Calculated properties

perovskite SrTiO3 with 1 Ga for Ti and 1 Nb for Ti in 4 formula units, lowest arrangement found, stress-free, space group P4, pseudocubic axes a ≤ b ≤ c
functional: PBEsol on r2SCAN+rVV10 geometries
remark: not checked against measurements
average gallium Born charge along a: 4.24 e
avg. Ga Born effective charge (BEC, bb component): 4.24 e
mean Ga Born charge Z* parallel to the c axis: 4.28 e
average titanium Born charge along a: 6.43 e
avg. Ti Born effective charge (BEC, bb component): 6.43 e
mean Ti Born charge Z* parallel to the c axis: 6.90 e

rutile TiO2 supercell (8 formula units) containing 1 oxygen vacancy and 2 Ga substituting for Ti, MoO2-clamped (110) epitaxial film, most stable arrangement identified, space group P1, ideal rutile axis convention with a ≤ b
functional: PBEsol on r2SCAN+rVV10 geometries
remark: not checked against measurements; for one orientation of the dopants
average gallium Born charge along a: 3.09 e
avg. Ga Born effective charge (BEC, bb component): 3.13 e
mean Ga Born charge Z* parallel to the c axis: 3.85 e
average titanium Born charge along a: 5.11 e
avg. Ti Born effective charge (BEC, bb component): 5.11 e
mean Ti Born charge Z* parallel to the c axis: 6.32 e